DFT results

formula; symmetry; functional; result; measured
WTeO6; Fm-3m; r2SCAN meta-GGA; effective mass of electrons 0.32 m_e; -
CuSbS; Pmn21; r2SCAN meta-GGA; "CIE 1976 lightness 76; a* coordinate in CIELAB color space -1; yellowness (b*) 3; chroma (C*ab) 3"; -
Pd2Rh2La5; Cmce; r2SCAN meta-GGA; "shortest La–Rh distance 2.97 Å; dNN(Rh–Rh) 2.97 Å; shortest La–Pd distance 3.06 Å"; -
AgTi2Zr; P4/mmm; r2SCAN meta-GGA; B0 90 GPa; -
RbCs2OCl; Cmcm; HSE06 hybrid DFT; "computed direct band gap 2.53 eV; computed band gap including spin-orbit coupling 2.45 eV"; -
CdTl2Rb2F6; C2/m; r2SCAN meta-GGA; "Cd 4d PDOS per atom integrated over occupied states 9.9; occupied Cd 4d band center relative to the valence band maximum -5.65 eV; F 2p PDOS per atom integrated over occupied states 5.7; occupied F 2p band center relative to the valence band maximum -2.15 eV"; -
ZnCuBaF7; P21/c; r2SCAN meta-GGA; "effective mass of holes at 9° to the ab-plane normal 13 m_e; hole effective mass at 9° from the a axis 42 m_e"; -
VCsCl3; P63/mmc; HSE06 hybrid DFT; largest unsigned sphere-projected magnetic moment among vanadium sites 2.44 μ_B; ordered moment 1.97 μB (CsNiCl3 type, for V)
Sn2In15Ba2; R-3m; r2SCAN meta-GGA; computed bandgap energy 0.00 eV; -
C21H15BrO; Cc; r2SCAN+rVV10; "DOS effective mass md* of the conduction band 3.9 m_e; electron effective density of states (Nc) at 300 K 1.9e+20 per cm³; energy separation to the next conduction band 0.23 eV; hole mass 48 m_e; hole DOS effective mass 21 m_e; valence band effective density of states Nv at 300 K 2.3e+21 per cm³"; -
RbCs3Te2O8; P-3m1; HSE06 hybrid DFT; "computed direct band gap 4.94 eV; computed band gap including spin-orbit coupling 4.93 eV; computed direct band gap with SOC 4.93 eV"; -
AlGaPdNi; F-43m; r2SCAN meta-GGA; "absorption cross section per unit volume of a small sphere in water from 400 to 700 nm 21 μm²/μm³; absorption cross section per unit volume of a small sphere in water from 700 to 1350 nm 7.4 μm²/μm³"; -